Computed values

When DyCuPb in P6₃/mmc is calculated with r2SCAN, the intraband plasma frequency is 3.09 eV, the root mean square (RMS) electron velocity on the Fermi surface is 5.35 ×10⁵ m/s, the figure of merit ρ_0λ is 29.7 ×10⁻¹⁶ Ω m², the lowest free-carrier plasma energy is 2.22 eV, the maximum Drude plasma frequency is 3.45 eV and the ρλ product along the best axis is 25.8 ×10⁻¹⁶ Ω m².

We ran r2SCAN on Cu2InSe2S in Cc and found that its unsigned quadrupole coupling constant (QCC) of S is 8.27 MHz and its highest pure quadrupole resonance frequency of sulfur is 4.41 MHz.

We ran r2SCAN on VW₆Mo₅ in Immm and found that its per-atom electron population of the occupied V(3d) states is 3.9, its centroid of the occupied V 3d PDOS (E_F = 0) is -1.98 eV, its per-atom electron population of the occupied W(5d) states is 4.8, its centroid of the occupied W 5d PDOS (E_F = 0) is -2.96 eV, its per-atom electron population of the occupied Mo(4d) states is 5.2 and its centroid of the occupied Mo 4d PDOS (E_F = 0) is -3.04 eV.

When Na₃Li₃Ti₂F₁₂ in P1̄ is calculated with r2SCAN+U, the net magnetization is 0.10 μ_B/atom.

When ZrRhPdIn in F4̄3m is calculated with r2SCAN, the per-atom electron population of the occupied In(5s) states is 1.1, the centroid of the occupied In 5s PDOS (E_F = 0) is -6.59 eV, the per-atom electron population of the occupied In(5p) states is 2.3 and the centroid of the occupied In 5p PDOS (E_F = 0) is -3.24 eV.

We ran r2SCAN on Ba₆RhPt₂ in Pnnm and found that its average Bader charge of Ba is 0.90 e, its average Bader charge of Rh is -1.86 e and its average Bader charge of Pt is -1.77 e.

We ran r2SCAN+rVV10 on C₁₆H₂₀N₆O₈Zn in P1̄ and found that its closest Zn–O contact distance is 2.06 Å.

When Ca₃Mg₇Rh₄ in C2/m is calculated with r2SCAN, the hyperbolic bandwidth is 0.00 eV and the avg. Im ε_inter for λ from 800 to 2500 nm is 44.

We ran r2SCAN on Mg₂Zn₃Ge in R3̄m and found that its ε_2^inter(3 eV) is 15 and its ε_2^inter(5 eV) is 2.8.

We ran HSE06 on SrAlO(BO₃) in Pccn and found that its calculated minimum vertical gap between the valence and conduction bands is 6.49 eV and its calculated band-gap energy (incl. SOC) is 6.49 eV.

When Mg(ClO₄)₂·4H₂O in C2/m is calculated with r2SCAN+rVV10, the average volume of magnesium atoms by Bader partitioning is 4.5 Å³, the average volume of hydrogen atoms by Bader partitioning is 2.0 Å³, the average volume of chlorine atoms by Bader partitioning is 5.3 Å³ and the average volume of oxygen atoms by Bader partitioning is 17.1 Å³.

When Sc2I2Cl in C2/m is calculated with r2SCAN+rVV10, the energy separation between the two highest valence bands is 0.20 eV.